Computed values

Formula & Space group & Theory & Result \\
\hline
C18H14OS2 & No. 2 & r²SCAN+rVV10 shifted to the HSE06 gap & refractive index at long wavelengths 1.93; electronic permittivity 3.72; refractive index at 589 nm 2.04; birefringence at long wavelengths 0.413; birefringence at 589 nm 0.565; Abbe number 9.3 \\
Ca4CuP3 & P63/mmc & r²SCAN shifted to the HSE06 gap & refractive index at long wavelengths 2.81; electronic permittivity 7.90; refractive index at 589 nm 3.31; birefringence at long wavelengths 0.096; birefringence at 589 nm 0.043; onset of direct absorption at 1 per μm 1.85 eV \\
NiGa2VO6 & No. 15 & r²SCAN+U shifted to the HSE06 gap & refractive index at long wavelengths 2.04; electronic permittivity 4.18; refractive index at 589 nm 2.11; birefringence at long wavelengths 0.238; birefringence at 589 nm 0.282; Abbe number 21 \\
Na2Tm2US6 & No. 12 & r²SCAN shifted to the HSE06 gap & refractive index at long wavelengths 2.12; electronic permittivity 4.48; refractive index at 589 nm 2.19; birefringence at long wavelengths 0.164; birefringence at 589 nm 0.193; Abbe number 20 \\
PaCmO4 & No. 166 & r²SCAN shifted to the HSE06 gap & refractive index at long wavelengths 2.18; electronic permittivity 4.76; refractive index at 589 nm 2.23; birefringence at long wavelengths 0.069; birefringence at 589 nm 0.077; Abbe number 31 \\
C4H16I4N2O2Sn & No. 14 & r²SCAN+rVV10 shifted to the HSE06 gap & refractive index at long wavelengths 2.21; electronic permittivity 4.88; refractive index at 589 nm 2.39; birefringence at long wavelengths 0.212; birefringence at 589 nm 0.283; onset of direct absorption at 1 per μm 1.58 eV \\
C5H6OS2 & No. 33 & r²SCAN+rVV10 shifted to the HSE06 gap & refractive index at long wavelengths 1.91; electronic permittivity 3.66; refractive index at 589 nm 1.99; birefringence at long wavelengths 0.326; birefringence at 589 nm 0.396; Abbe number 14 \\
Li5NCl2 & No. 166 & r²SCAN shifted to the HSE06 gap & refractive index at long wavelengths 1.84; electronic permittivity 3.39; refractive index at 589 nm 1.90; birefringence at long wavelengths 0.026; birefringence at 589 nm 0.020; Abbe number 18 \\